First-principles data

With r2SCAN meta-GGA, we obtain for As1 Se1 Sn2 (space group R-3m, #166) a formation energy of -0.19 eV atom⁻¹. Calculations on B1 C1 Th1 (space group Cmcm, #63) with r²SCAN+rVV10 yield a formation energy of -0.55 eV atom⁻¹. Calculations on Ag1 Cs3 O2 (space group P42/mnm, #136) with r2SCAN meta-GGA yield a formation energy of -1.03 eV atom⁻¹. Calculations on K1 O6 Ta1 W1 (space group Ima2, #46) with r²SCAN+rVV10 yield a formation energy of -2.70 eV atom⁻¹.